DFT results

compound; case; method; remark; result
Mo/MoO2/Mo trilayer of bcc Mo(110) and approximately 4 Å of MoO2 quenched from the melt; best of 3 small samples by total energy, bottom/middle/top order, close-packed rows ∥ close-packed rows; r²SCAN; "a learned potential made the glass; the film has reacted with the leads"; "mean Bader charge of the interlayer's O atoms -1.16 e; mean Bader charge of the interlayer's Mo atoms 1.15 e"
the MnP-type NiSi(010) / 28.1 O atoms per nm² / MnP-type NiSi(010) junction; listed from the bottom up, close-packed rows parallel; r²SCAN; "an idealized interface; a lower structure may exist"; "mean Bader charge of the interlayer's O atoms -1.68 e; shortest O–Si interatomic distance 1.60 Å; shortest O–Ni interatomic distance 2.03 Å"
hcp Ru(10-10)–O–Ru(10-10) junction with 6.9 O atoms per nm²; bottom-to-top order, close-packed directions parallel; r²SCAN; an idealized interface; "mean Bader charge of the interlayer's O atoms -0.90 e; shortest O–Ru interatomic distance 1.96 Å"
bcc molybdenum (110) junction containing 28.5 oxygen atoms per square nanometre at the interface; bottom-to-top order, close-packed directions parallel; r²SCAN; "an idealized interface; a lower structure may exist"; "mean Bader charge of the interlayer's O atoms -1.11 e; shortest O–Mo interatomic distance 1.98 Å"
fcc-Cu(111)/O/fcc-Cu(111) with an interfacial O areal density of 7.5 nm⁻²; lower layer first, close-packed directions parallel, aligned electrodes; r²SCAN; an idealized interface; "mean Bader charge of the interlayer's O atoms -1.15 e; shortest O–Cu interatomic distance 1.94 Å"
Mo/MoO3/Mo trilayer of bcc Mo(110) and approximately 4 Å of MoO3 quenched from the melt; best of 3 small samples by total energy, bottom/middle/top order, close-packed rows ∥ close-packed rows; r²SCAN; "a learned potential made the glass; the film has reacted with the leads"; "mean Bader charge of the interlayer's O atoms -1.15 e; mean Bader charge of the interlayer's Mo atoms 1.27 e"
the C54 TiSi2(001) / 28.8 O atoms per nm² / C54 TiSi2(001) junction; listed from the bottom up, close-packed rows parallel, with a the shortest axis and c the longest; r²SCAN; "an idealized interface; a lower structure may exist"; "mean Bader charge of the interlayer's O atoms -1.58 e; shortest O–Si interatomic distance 1.59 Å; shortest O–Ti interatomic distance 1.86 Å"
hcp Ru(0001) / 2.4 O atoms per nm² / CsCl-type NiAl(110) junction; listed bottom to top, 13:7 surface-cell match, strain ≤ 1.1%, close-packed rows parallel; r²SCAN; "an idealized interface; a lower structure may exist"; "mean Bader charge of the interlayer's O atoms -1.77 e; shortest O–Al interatomic distance 1.79 Å; shortest O–Ni interatomic distance 2.97 Å; shortest O–Ru interatomic distance 2.34 Å"